Compound; Space group; Theory; Mean atomic volume [Å³ per atom]
CsKIn2F6; #31; r²SCAN+rVV10; 19.3